{"formula": "SrCa₂SnO", "sg": "No. 123", "xc": "vdW-DF2", "remark": "doubtful: the cell and its end members may not have kept one structure", "energy of mixing from Ca3SnO and Sr3SnO in the Pm-3m structure [meV/atom]": 24.69}